Calculated properties

TaTi₃C₂N₂ [I4/mmm]; r²SCAN; ΔE_f -1.43 eV per atom
NaLi₂V₃O₆ [Cm]; HSE; ΔE_f -2.37 eV per atom
fluorite-type PtIn₂; PET-MAD-S 1.6 (machine-learned potential); ΔE_f -0.61 eV per atom
Nb₃Ni₂ [I4/mmm]; r²SCAN; ΔE_f -0.09 eV per atom
Y₆Zn₄GaSn [C2/m]; HSE; ΔE_f -0.54 eV per atom
CsZnP [P6₃/mmc]; LDA (remark: doubtful: it includes the strain energy of another functional's geometry); ΔE_f -0.44 eV per atom
CuPd₂In₃ [P3̄m1]; r²SCAN; ΔE_f -0.36 eV per atom
NaCaSeCl [R3m]; GGA-PBEsol; ΔE_f -1.84 eV per atom
Li5HF4 [R-3m]; r²SCAN; ΔE_f -2.63 eV per atom
Y₃GaInN₅ [Imm2]; r²SCAN; ΔE_f -1.09 eV per atom
Ti₄Ir [I4/m]; GGA-PBEsol; ΔE_f -0.44 eV per atom
Sn2PtS5Se [P3m1]; RPA@r²SCAN; ΔE_f -0.52 eV per atom